Computed values

1. bare Ru(0001) vs. a-HfO₂ (6.7 OH/nm²), initial uptake of trichloro(cyclopentadienyl)hafnium after the inhibitor (dimethylamino)trimethylsilane (100 Pa; a full layer wherever it stays), 10 Pa precursor partial pressure: transition-state theory on r2SCAN+rVV10 (no better than guessing on published processes) (remark: this method missed its lab check on sticking probabilities; first steps on ideal surfaces, not a film's selectivity; one patch of a glass that a learned potential made; this approach missed its lab check on selectivity; uptake on HfO2 is rough; uptake on Ru(0001) is rough) log10 of the Ru(0001)/HfO₂ uptake rate ratio at 150 °C -0.7, log10 of the Ru(0001)/HfO₂ uptake rate ratio at 250 °C -1.0